Calculated properties

[r²SCAN] barium strontium oxide (BaSr5O6) in C2/m: me* at 35° from the ab-plane normal = 0.50 m0, electron effective mass along [010] = 0.51 m0, me* (35° from [100]) = 0.57 m0
[r²SCAN] Nd2TeO6 in P212121: a-axis electron effective mass = 0.57 m0, electron effective mass along [010] = 0.64 m0, electron mass parallel to the c-axis = 0.66 m0
[r2SCAN+U] calcium vanadium oxide (Ca2VO3) in Immm: a-axis electron effective mass = 0.97 m0, electron mass parallel to the c-axis = 1.1 m0, electron effective mass along [010] = 2.2 m0
[r2SCAN+rVV10] HgIn4I2Br2 in C2/m: conduction-band effective mass at 22° from the c axis = 0.21 m0, electron effective mass along [010] = 0.61 m0, electron effective mass at 17° from [101] = 1.6 m0
[r2SCAN+U] LiMn2O2(PO4)2 in P1: electron mass parallel to the c-axis = 1.6 m0, effective mass of electrons normal to the (010) plane = 41 m0
[r²SCAN] ordered Ge0.5Si0.5 in C2/m: electron effective mass at 28° from [10−1] = 0.23 m0, electron effective mass along [010] = 0.33 m0, electron effective mass at 15° from [101] = 0.72 m0
[r²SCAN] palladium titanium fluoride (PdTiF6) in R-3: me* in the ab plane = 13 m0, electron mass parallel to the c-axis = 14 m0
[r²SCAN] K2Ca2Si2O7 in P-31m: me* in the ab plane = 0.44 m0, electron mass parallel to the c-axis = 0.47 m0
[r²SCAN] K2NpW3O12 in R-3m: me* in the ab plane = 1.6 m0, electron mass parallel to the c-axis = 1.1 m0
[r2SCAN+U+rVV10] Fr3CoO3 in P21/m: conduction-band effective mass at 13° from the c axis = 6.7 m0, electron effective mass along [010] = 7.5 m0, effective mass of electrons at an angle of 13° to the normal of the (100) plane = 9.9 m0
[r²SCAN] potassium beryllium protactinium oxide (K3Be2PaO6) in P-3m1: me* in the ab plane = 6.0 m0, electron mass parallel to the c-axis = 7.8 m0
[r²SCAN] ordered Sr0.5Ca0.5TiGeO5 in P21: conduction-band effective mass at 2° from the c axis = 0.93 m0, electron effective mass along [010] = 2.1 m0, effective mass of electrons at an angle of 2° to the normal of the (100) plane = 2.8 m0